First-principles data

According to r2SCAN, the Ca-Cu-In compound CaCu$_{3}$In$_{2}$ in Cmcm has an ε$_{2}$^inter(3 eV) of 7.2 and an ε$_{2}$^inter(5 eV) of 5.2.
According to r2SCAN+U, SrCr3(BO3)4 in R32 has an E$_{f}$ of -2.6 eV atom⁻¹.
At the r2SCAN+rVV10 shifted to the HSE06 gap level, C$_{8}$H$_{8}$K$_{2}$O$_{8}$Zn in C2/c shows a long-wavelength refractive index of 1.57, a high-frequency dielectric constant of 2.46, an index of refraction at 589 nm of 1.58, a long-wavelength Δn of 0.030, an optical birefringence at 589 nm of 0.032 and an Abbe value of 61.
At the r2SCAN+U level, CrSb(PO$_{4}$)$_{2}$ in P2$_{1}$/m shows a volume of 13 Å³ per atom.
At the r2SCAN level, Sc$_{6}$PSe$_{3}$S$_{2}$ in C2/m shows a reflectivity for light of wavelength 450 nm of 14 %, a reflectivity for light of wavelength 550 nm of 29 %, a reflectivity for light of wavelength 633 nm of 48 % and a reflectivity for light of wavelength 650 nm of 51 %.
At the r2SCAN level, the Ti-Ta-Mn-Rh compound TiTaMnRh in P4mm shows a Ti 3d partial density of states at the Fermi level per eV per Ti atom of 0.72, a Ta 5d partial density of states at the Fermi level per eV per Ta atom of 0.78, a Mn 3d partial density of states at the Fermi level per eV per Mn atom of 0.41 and a Rh 4d partial density of states at the Fermi level per eV per Rh atom of 0.81.
At the r2SCAN level, the La-Mg-Zn compound LaMg$_{3}$Zn$_{3}$ in P6$_{3}$/m shows an unscreened Drude plasma energy of 3.55 eV, a lowest principal unscreened plasma frequency of 3.42 eV, an energy of the lowest-lying plasmon of 12.09 eV, a localized surface plasmon resonance quality factor −ε$_{1}$/ε$_{2}$ at 633 nm of 0.70, an α$_{s}$ (opaque sample) of 28 % and a daylight transmittance of a 10 nm film of 19 %.
At the r2SCAN level, the Sr-Ca-Pd-Zn compound Sr$_{2}$CaPd$_{4}$Zn$_{3}$ in P$\bar{4}$m2 shows a reflectivity for light of wavelength 450 nm of 46 %, a reflectivity for light of wavelength 550 nm of 59 %, a reflectivity for light of wavelength 633 nm of 64 % and a reflectivity for light of wavelength 650 nm of 65 %.